Calculated properties

DFT-r2SCAN predicts that TiPdPt4 [#65] (remark: metallic, and in good metals electrons carry most of the heat) has a Pugh's ratio B/G of 2.73, a longitudinal elastic wave velocity (vl) of 4.60 km/s, a sound velocity vT (shear mode) of 2.28 km/s, a mean sound velocity vm of 2.56 km/s, a θD of 309 K and a lower limit of lattice thermal conductivity of 0.84 W/m·K.
r²SCAN+rVV10 predicts that Co(C4H6N8)(N3)2 [P-1] has a Pugh's ratio B/G of 1.94, a longitudinal elastic wave velocity (vl) of 4.78 km/s, a sound velocity vT (shear mode) of 2.64 km/s, a mean sound velocity vm of 2.94 km/s, a θD of 408 K and a lower limit of lattice thermal conductivity of 1.2 W/m·K.
DFT-r2SCAN gives Pb2UTeO8 [P21/c] a Pugh's ratio B/G of 1.76, a longitudinal elastic wave velocity (vl) of 4.03 km/s, a sound velocity vT (shear mode) of 2.29 km/s, a mean sound velocity vm of 2.55 km/s, a θD of 308 K and a lower limit of lattice thermal conductivity of 0.79 W/m·K.
DFT-r2SCAN gives Au5Zn4Al [P4/mmm] (remark: metallic, and in good metals electrons carry most of the heat) a Pugh's ratio B/G of 6.16, a longitudinal elastic wave velocity (vl) of 3.52 km/s, a sound velocity vT (shear mode) of 1.28 km/s, a mean sound velocity vm of 1.46 km/s, a θD of 173 K and a lower limit of lattice thermal conductivity of 0.54 W/m·K.
DFT-r2SCAN predicts that La3ZnN3 [#123] (remark: metallic, and in good metals electrons carry most of the heat) has a Pugh's ratio B/G of 1.81, a longitudinal elastic wave velocity (vl) of 5.37 km/s, a sound velocity vT (shear mode) of 3.03 km/s, a mean sound velocity vm of 3.37 km/s, a θD of 381 K and a lower limit of lattice thermal conductivity of 0.92 W/m·K.
DFT-r2SCAN predicts that Y2WO6 [P2/c] has a Pugh's ratio B/G of 2.08, a longitudinal elastic wave velocity (vl) of 6.31 km/s, a sound velocity vT (shear mode) of 3.42 km/s, a mean sound velocity vm of 3.82 km/s, a θD of 490 K and a lower limit of lattice thermal conductivity of 1.4 W/m·K.
DFT-r2SCAN predicts that SrNi2GeAs [#107] (remark: metallic, and in good metals electrons carry most of the heat) has a Pugh's ratio B/G of 1.90, a longitudinal elastic wave velocity (vl) of 4.36 km/s, a sound velocity vT (shear mode) of 2.42 km/s, a mean sound velocity vm of 2.70 km/s, a θD of 308 K and a lower limit of lattice thermal conductivity of 0.75 W/m·K.
r²SCAN+rVV10 predicts that ordered FeSe0.5S0.5 [#99] has a Pugh's ratio B/G of 1.49, a longitudinal elastic wave velocity (vl) of 3.51 km/s, a sound velocity vT (shear mode) of 2.09 km/s, a mean sound velocity vm of 2.32 km/s, a θD of 255 K and a lower limit of lattice thermal conductivity of 0.59 W/m·K.
DFT-r2SCAN gives MoO3 (molybdenum trioxide) [#161] a Pugh's ratio B/G of 1.34, a longitudinal elastic wave velocity (vl) of 3.91 km/s, a sound velocity vT (shear mode) of 2.39 km/s, a mean sound velocity vm of 2.64 km/s, a θD of 330 K and a lower limit of lattice thermal conductivity of 0.85 W/m·K. Measurements on MoO3 (Pnma) find a Debye temperature of 340 K (calorimetric, specific heat).
DFT-r2SCAN predicts that CrPt4Cu3 [#139] (remark: metallic, and in good metals electrons carry most of the heat) has a Pugh's ratio B/G of 2.82, a longitudinal elastic wave velocity (vl) of 4.47 km/s, a sound velocity vT (shear mode) of 2.19 km/s, a mean sound velocity vm of 2.46 km/s, a θD of 306 K and a lower limit of lattice thermal conductivity of 0.86 W/m·K.
DFT-r2SCAN gives tetragonal barium tungstate a Pugh's ratio B/G of 2.41, a longitudinal elastic wave velocity (vl) of 3.94 km/s, a sound velocity vT (shear mode) of 2.04 km/s, a mean sound velocity vm of 2.28 km/s, a θD of 265 K and a lower limit of lattice thermal conductivity of 0.68 W/m·K.
DFT-r2SCAN predicts that Hf4Ir3Cu [#139] (remark: metallic, and in good metals electrons carry most of the heat) has a Pugh's ratio B/G of 3.64, a longitudinal elastic wave velocity (vl) of 3.81 km/s, a sound velocity vT (shear mode) of 1.71 km/s, a mean sound velocity vm of 1.93 km/s, a θD of 222 K and a lower limit of lattice thermal conductivity of 0.60 W/m·K.
DFT-r2SCAN predicts that TiNi8 [#139] (remark: metallic, and in good metals electrons carry most of the heat) has a Pugh's ratio B/G of 2.12, a longitudinal elastic wave velocity (vl) of 6.31 km/s, a sound velocity vT (shear mode) of 3.40 km/s, a mean sound velocity vm of 3.79 km/s, a θD of 509 K and a lower limit of lattice thermal conductivity of 1.5 W/m·K.
DFT-r2SCAN predicts that Lu6FeSb2 [P-62m] (remark: metallic, and in good metals electrons carry most of the heat) has a Pugh's ratio B/G of 1.58, a longitudinal elastic wave velocity (vl) of 3.58 km/s, a sound velocity vT (shear mode) of 2.10 km/s, a mean sound velocity vm of 2.33 km/s, a θD of 237 K and a lower limit of lattice thermal conductivity of 0.51 W/m·K.
DFT-r2SCAN predicts that CaMgIn3 [#119] (remark: metallic, and in good metals electrons carry most of the heat) has a Pugh's ratio B/G of 1.72, a longitudinal elastic wave velocity (vl) of 3.92 km/s, a sound velocity vT (shear mode) of 2.24 km/s, a mean sound velocity vm of 2.49 km/s, a θD of 248 K and a lower limit of lattice thermal conductivity of 0.52 W/m·K.
DFT-r2SCAN predicts that SmMn4Co8 [#139] (remark: metallic, and in good metals electrons carry most of the heat) has a Pugh's ratio B/G of 2.03, a longitudinal elastic wave velocity (vl) of 5.09 km/s, a sound velocity vT (shear mode) of 2.77 km/s, a mean sound velocity vm of 3.09 km/s, a θD of 389 K and a lower limit of lattice thermal conductivity of 1.1 W/m·K.
DFT-r2SCAN gives Nb5Al [#65] (remark: metallic, and in good metals electrons carry most of the heat) a Pugh's ratio B/G of 3.26, a longitudinal elastic wave velocity (vl) of 5.52 km/s, a sound velocity vT (shear mode) of 2.58 km/s, a mean sound velocity vm of 2.90 km/s, a θD of 332 K and a lower limit of lattice thermal conductivity of 0.88 W/m·K.
DFT-r2SCAN gives Mn3Si4 [I4/mmm] (remark: metallic, and in good metals electrons carry most of the heat) a Pugh's ratio B/G of 2.65, a longitudinal elastic wave velocity (vl) of 7.59 km/s, a sound velocity vT (shear mode) of 3.80 km/s, a mean sound velocity vm of 4.27 km/s, a θD of 574 K and a lower limit of lattice thermal conductivity of 1.7 W/m·K.
DFT-r2SCAN predicts that WSiO5 [#15] has a Pugh's ratio B/G of 1.38, a longitudinal elastic wave velocity (vl) of 5.49 km/s, a sound velocity vT (shear mode) of 3.34 km/s, a mean sound velocity vm of 3.69 km/s, a θD of 472 K and a lower limit of lattice thermal conductivity of 1.3 W/m·K.
DFT-r2SCAN predicts that Mg2IrAl [P63/mmc] (remark: metallic, and in good metals electrons carry most of the heat) has a Pugh's ratio B/G of 2.27, a longitudinal elastic wave velocity (vl) of 5.05 km/s, a sound velocity vT (shear mode) of 2.66 km/s, a mean sound velocity vm of 2.98 km/s, a θD of 342 K and a lower limit of lattice thermal conductivity of 0.86 W/m·K.
DFT-r2SCAN predicts that La2TiPd3Sb4 [#115] (remark: metallic, and in good metals electrons carry most of the heat) has a Pugh's ratio B/G of 3.72, a longitudinal elastic wave velocity (vl) of 4.00 km/s, a sound velocity vT (shear mode) of 1.78 km/s, a mean sound velocity vm of 2.01 km/s, a θD of 209 K and a lower limit of lattice thermal conductivity of 0.51 W/m·K.
DFT-r2SCAN predicts that MgRh2Al2 [#127] (remark: metallic, and in good metals electrons carry most of the heat) has a Pugh's ratio B/G of 2.51, a longitudinal elastic wave velocity (vl) of 6.07 km/s, a sound velocity vT (shear mode) of 3.09 km/s, a mean sound velocity vm of 3.47 km/s, a θD of 421 K and a lower limit of lattice thermal conductivity of 1.1 W/m·K.
r²SCAN+rVV10 predicts that (NH4)4P2O7 [C2/c] has a Pugh's ratio B/G of 4.26, a longitudinal elastic wave velocity (vl) of 5.80 km/s, a sound velocity vT (shear mode) of 2.45 km/s, a mean sound velocity vm of 2.77 km/s, a θD of 404 K and a lower limit of lattice thermal conductivity of 1.4 W/m·K.
DFT-r2SCAN gives ordered Ba0.5Ca0.5CrO4 [#164] a Pugh's ratio B/G of 3.05, a longitudinal elastic wave velocity (vl) of 4.92 km/s, a sound velocity vT (shear mode) of 2.35 km/s, a mean sound velocity vm of 2.64 km/s, a θD of 304 K and a lower limit of lattice thermal conductivity of 0.80 W/m·K.